r²SCAN run on AgSnGe2Te4 (P2/m), under uniaxial strain of +0.75% in the [010] direction finished: density of states within about 0.2 eV of the Fermi level = 0.430 states/eV per atom
DFT-LDA run on Co5Al4Si (P4/mmm) (remark: doubtful) finished: energy of formation = -0.68 eV per atom
MS1 run on In2Al2NSb3 (Pmm2) finished: volume = 26.1 Å³ per atom
DFT-LDA run on MgAuP (P6_3/mmc), at a pressure of 8 GPa finished: density of states within about 0.2 eV of the Fermi level = 0.228 states/eV per atom